DFT results

Task: estimate the PBEsol + dilute-defect thermodynamics result for an added Si atom in cubic CoSi (P2$_1$3, No. 198) (on a Co site, having kicked out the Co atom) (remark: not checked against measurements; may not be converged with the cell's size).
Answer: effective defect formation energy in the stoichiometric compound at low temperature 6.51 eV

Task: estimate the RPBE + dilute-defect thermodynamics result for an added Lu atom in Al2Lu (Fd-3m) (having taken the site of one Al, which it pushed off) (remark: not checked against measurements; may not be converged with the cell's size).
Answer: effective defect formation energy in the stoichiometric compound at low temperature 4.54 eV